DFT results

Crystal	Symmetry	Case	experimental value	Method	Remark	Result
orthorhombic platinum monosilicide (0 0 1)	-	5.9 Å thick layer	-	GGA-PBEsol	-	⟨d_NN⟩ 2.406 Å; vertical distance between the film's topmost and bottommost nuclei 4.867 Å; separation of the closest pair of atoms 2.382 Å
In2Ga2Al3Sb7	Cm	neutral In antisite on the Al site (site 3 of 3), supercell size: 42 atoms	-	r²SCAN	-	mean outward NN displacement Δr around the defect 0.122 Å; maximum host-atom displacement 0.144 Å
rock-salt sodium bromide	-	Se incorporated on the Br sublattice, 1-in-16 replacement	-	GGA-PBE	-	total magnetic moment per cell 1 Bohr magnetons; highest spin magnetic moment among all atomic sites 0.327 Bohr magnetons
CuNiSeTe (11-20)	R3m	3.7 Å thick layer	-	BLYP	doubtful: it includes the strain energy of another functional's geometry	E_surf 0.00 J m-2
ordered Sr0.5Ca0.5F2	P4/mmm	neutral Ca monovacancy, 48-atom simulation cell, with respect to the elemental phases	-	GGA-PBEsol	-	energy of formation 13.80 eV
barium aluminum niobate (Ba2AlNbO6)	Pmm2	-	-	GGA-PBE	-	unit-cell parameter a 4.031 Å; lattice parameter b 8.060 Å; unit-cell edge length c 4.043 Å; calculated density 6.202 g/cm^3; ⟨d_NN⟩ 2.136 Å; mean bond length at the Al site for 6-fold coordination 2.029 Å
ordered Ga0.5Al0.5N (11-20)	P3m1	7.9 Å thick layer	-	PET-MAD-S 1.6 (machine-learned potential)	-	E_surf 2.19 J m-2
Cu2TeSe	P-6m2	(11-20) surface, 10.1 Å film	-	GGA-PBEsol	doubtful: it includes the strain energy of another functional's geometry	E_surf 0.81 J m-2
Ga6P3AsSb2	Pm	neutral Sb antisite on the P site (site 3 of 3), supercell size: 24 atoms	-	GGA-PBE	-	computed occupied-unoccupied gap 0.000 eV
TaNbO5	P2/m	P incorporated on the O sublattice (site 2 of 6), 1-in-20 replacement	-	GGA-PBEsol	-	total magnetic moment per cell 1 Bohr magnetons; highest spin magnetic moment among all atomic sites 0.415 Bohr magnetons
LaNiBN	P4/nmm	-	a = 3.72 Å (tetragonal)	GGA-PBE	-	unit-cell parameter a 3.750 Å; unit-cell edge length c 7.453 Å
ordered CaHf0.25Zr0.75Te3	P-1	-	-	PET-MAD-S 1.6 (machine-learned potential)	-	enthalpy of formation -1.30 eV/atom
GaSBr	Pmmn	2D form, thickness 1 layer	-	PBE0@PBE	-	IP 7.32 eV
AgCu5Sn2	Pmm2	Ga incorporated on the Sn sublattice (site 1 of 2), 25% Ga-doped	-	GGA-PBE	-	unit-cell parameter a 4.365 Å; lattice parameter b 5.701 Å; unit-cell edge length c 4.842 Å; mean distance between the dopant and its 12 nearest neighbours 2.771 Å; ΔV/V (per-atom volumes) -2.874 %
V2AlC MAX phase	P63/mmc	Ga substituting for Al, 1 in 8	-	GGA-PBEsol	-	substitutional energy -0.06 eV
silver monochloride (AgCl)	-	(001) slab, film thickness ~11 Å	-	r2SCAN+rVV10	-	electron affinity 4.06 eV